DFT results

## InAgSSe in R3m, (11-20) surface plane, thickness t = 5.8 Å
DFT (PBEsol) results
work function Φ: 4.82 eV

## D019 Fe3Ge in P63/mmc, (0001) surface plane, thickness t = 8.3 Å
DFT (PBE) results
magnetization M: 1.60 μ_B/atom

## rhombohedral Al4C3 in R-3m, (11-20) surface plane, thickness t = 8.3 Å
DFT (PBEsol) results
calculated Eg: 0.96 eV
experiment: bulk Al4C3 (R-3m): band gap 3.0 eV (approximate value)

## ZnO in R3m, neutral vacancy on the zinc sublattice (V_{Zn}), 32-atom supercell at +1% equibiaxial strain parallel to (111), O-rich growth conditions
SevenNet-0 (machine-learned potential) results
E_form: 2.51 eV